Computed values

HSE gives Mg2ZnS3 in Cc a calculated least direct gap of 4.16 eV.
r²SCAN predicts that Na3Nd5Se8 in R-3m has a volume of 26.8 Å³ per atom.
r²SCAN gives magnesium silver antimonide in F-43m a density of 5.72 g/cm³ and a cohesive energy of 2.62 eV/atom.
r²SCAN gives ZnBeO2 in Pna21 a net moment of 0.00 μB per atom.
r²SCAN predicts that Sc6Ni2Pd(011) surface in Immm (no spin) has a work function of 3.59 eV.
r2SCAN+rVV10 with independent particles and HSE06's gap, where absorption reaches 1 per μm gives Ga2SiSe in I-42d (gap: HSE06, wavelength: 2000, thickness: 500) (remark: by direct transitions alone, 0.20 eV above the indirect gap) a photon energy at which absorption reaches 1 per μm of 1.97 eV.
Experimentally, CaO (NaCl type, Fm-3m) has a band gap of 7.0 eV (approximate value). HSE gives CsCl-type calcium oxide a calculated band gap of 4.48 eV.
r²SCAN gives Y3Rh4Ge13(211) surface in Pm-3n a work function of 4.29 eV.
r²SCAN predicts that cubic MnZrF6 in Fm-3m has a calculated band gap of 3.47 eV.
r²SCAN predicts that Y2Pd12Ge7 in P-3 has an energy of formation of -0.69 eV per atom.
evGW0 gives Mg2TeO5 in C2/c a calculated band gap of 5.87 eV.
r2SCAN+rVV10 gives CaSnSe2 in I41/amd a volume of 26.6 Å³ per atom.